First-principles data

Task: estimate the GGA-PBEsol result for the (1 1 0) surface plane of AgZn4 intermetallic [I4/m, no. 87] (8.7-Å-thick slab).
Answer: vacuum work function 4.2 eV

Task: estimate the r²SCAN+SOC result for the (0 1 0) surface plane of Pu (plutonium) [Fddd, no. 70] (9.7-Å-thick slab).
Answer: vacuum work function 3.2 eV

Task: estimate the HSE result for the (10-10) surface plane of ZrPtSi (zirconium platinum silicide) [P-62m, no. 189] (20.8-Å-thick slab).
Answer: vacuum work function 4.4 eV

Task: estimate the GGA-PBEsol result for the (1 0 0) surface plane of Cu8Se (copper selenide) [I4/mmm, no. 139] (15.6-Å-thick slab) (remark: doubtful: the cells may differ in a second way, such as a distortion that only some of them made, so their differences needn't come from the stated change).
Answer: vacuum work function 5.0 eV

Q: What does GGA-PBEsol give for the (0 0 1) surface plane of CrCo2 intermetallic [Cmcm, no. 63] (7.8-Å-thick slab) (remark: doubtful)?
A: The vacuum work function is 5.1 eV.

Q: What does r²SCAN+rVV10 give for the (010) surface of VPd5 [Cmmm] (17.1 Å film)?
A: The vacuum work function is 4.8 eV.

Q: What does GGA-PBEsol give for a thin film exposing the (110) face of NiSe (nickel selenide) (≈9 Å thick, Se → S substitution at the outermost Se sites)?
A: The vacuum work function is 4.9 eV.

Q: What does MVS give for the (0 1 0) surface plane of SrCaAuZn intermetallic [Amm2, no. 38] (8.6-Å-thick slab)?
A: The vacuum work function is 3.0 eV.